LDA run on MgSnF6 (Fm-3m) finished: volume per atom = 15 A^3/atom
rVV10 run on NiWTe (P3m1, trigonal) finished: mass density = 11.35 g/cm^3, mean nearest-neighbour (NN) spacing = 2.655 angstrom, unit-cell parameter a = 3.201 angstrom, lattice parameter c = 6.101 angstrom, average of the 3 shortest interatomic distances from the W site = 2.582 angstrom
r²SCAN run on InRhF6 (R-3, rhombohedral) finished: unit-cell parameter a = 5.056 angstrom, lattice parameter c = 14.16 angstrom, mass density = 5.271 g/cm^3, mean nearest-neighbour (NN) spacing = 1.992 angstrom
GAM run on HgMgZnS3 (Cm, monoclinic) finished: volume per atom = 24 A^3/atom
SCAN+rVV10 run on Mg3N2 (P63/mmc), +3% biaxial strain in the (0001) plane finished: energy difference ΔE with respect to the unstrained lattice = 19.09 meV/atom, average in-plane normal stress (+ tensile, − compressive) = 7.898 GPa
HSE12 run on Si6GeCSn4 (C2, monoclinic) finished: formation energy referenced to the Imm2 phases of Si3GeSn2 and Si3CSn2 = -31.93 meV/atom
CHGNet 0.3.0 (machine-learned potential) run on molybdenum triboride (R-3m, rhombohedral), +2.4% biaxial strain in the (0001) plane, other dimensions held (remark: without LO-TO splitting) finished: highest Γ-point phonon frequency = 719 cm-1
r²SCAN+D3(BJ)-ATM run on Ba3Sc2Cu2O5S2 (I4/mmm, tetragonal), -2.25% uniaxial strain along [001], other dimensions held finished: energy difference ΔE with respect to the unstrained lattice = 2.870 meV/atom, tension-positive uniaxial stress = -2.532 GPa